Calculated properties

DFT-r2SCAN predicts that Mn5Ge3C (10-11) [No. 193] has a surface energy of 1.14 J/m².
DFT-r2SCAN predicts that Mg3ZrO5 [No. 7] has a formation energy of -3.19 eV per atom.
DFT-r2SCAN gives Cd4Fe6Te13 [No. 217] a density of 4.88 g/cm³, an energy above competing phases of 173 meV/atom and a cohesive energy of 2.78 eV/atom.
DFT-r2SCAN gives V3Cr2GaSn2 [No. 87] a net magnetic moment of 0.23 μB per atom.
DFT-r2SCAN gives LuCo3Cr4O12 [No. 204] a largest atomic moment of 2.23 μB, a magnetisation of 0.00 T and a lead of parallel spins over the best other order of -39 meV per magnetic atom.
DFT-r2SCAN gives Y2Zr2O7 [No. 2] a density of 5.48 g/cm³, an energy above competing phases of 13 meV/atom and a cohesive energy of 7.41 eV/atom.
DFT-r2SCAN predicts that DyMo4Fe8 [No. 139] (remark: 4f moments left out) has a net magnetic moment of 1.38 μB per atom.
DFT-r2SCAN predicts that Ba3CaGeN4 [No. 198] has a net magnetic moment of 0.00 μB per atom.
r²SCAN+rVV10 predicts that YNi4PSe4 [R-3m] (remark: the magnetic order is undecided) has a largest atomic moment of 0.05 μB, a magnetisation of 0.01 T, a size of the spin polarisation at Fermi level of 13 % and a lead of parallel spins over the best other order of 0.0 meV per magnetic atom.
DFT-r2SCAN gives Y9C [P63/mcm] a net magnetic moment of 0.69 μB per atom.
DFT-r2SCAN predicts that TiSi [No. 62] (spin-paired calculation) has a volume of 15.0 Å³ per atom.
r²SCAN+U gives Mg7Mo2O10 [No. 5] a calculated least direct gap of 2.98 eV.
DFT-r2SCAN predicts that InTaO [P21/m] has a formation energy of -1.42 eV per atom.
G0W0 with spin-orbit coupling predicts that NaCaAs [No. 189] has a calculated band gap of 2.03 eV.
r²SCAN+rVV10 predicts that XeBr2 [No. 51] has a density of 4.04 g/cm³ and a cohesive energy of 1.05 eV/atom.
DFT-r2SCAN gives Cu5Si2S [No. 84] a volume of 13.8 Å³ per atom.
DFT-r2SCAN predicts that SrNiC [No. 12] has a formation energy of -0.12 eV per atom.
DFT-HSE06 predicts that K6MgSi8 [No. 19] has a calculated least direct gap of 2.38 eV.
r²SCAN+rVV10 gives AuSbF2 [P1] a formation energy of -1.62 eV per atom.
DFT-r2SCAN predicts that the (110) surface of MgMnNi4 [F-43m] has a work function of 4.12 eV.
r²SCANh gives LiMnO2 [No. 14] a calculated least direct gap of 2.62 eV and a density of 4.41 g/cm³. When LiMnO2 (orthorhombic, Pmmn) is measured, the density is 4.2 g/cm³.
DFT-r2SCAN gives ScTa2Os5B2 [P4/mbm] a formation energy of -0.42 eV per atom.
r²SCAN+rVV10 gives Ir3BSb [No. 11] a net magnetic moment of 0.00 μB per atom.
DFT-r2SCAN gives MnFe4 [Fmmm] a net magnetic moment of 0.00 μB per atom.
DFT-r2SCAN gives SrTeF6 [No. 129] a formation energy of -2.93 eV per atom.
DFT-r2SCAN predicts that SrScO [No. 13] has a net magnetic moment of 0.00 μB per atom.
r²SCAN+U gives CdMn3O4 [No. 215] a magnetisation with spins free to turn of 0.00 T and a net moment per magnetic atom with spins free to turn of 0.00 μB.
r²SCAN+U predicts that the (010) surface of CaFeO(AsO4) [P212121] has an ionization potential of 7.40 eV.
DFT-r2SCAN predicts that BiSb [No. 62] has a calculated band gap of 0.00 eV.
r²SCAN+rVV10 predicts that V2MoO8 [No. 31] (spin-paired calculation) has a shear modulus of 45.1 GPa and a Young's modulus of 116 GPa.
DFT-r2SCAN predicts that the (11-1) surface of Li3HTeO5 [P-1] has a surface energy of 0.56 J/m².
r²SCAN+U gives YNi2F7 [No. 98] a calculated least direct gap of 4.35 eV.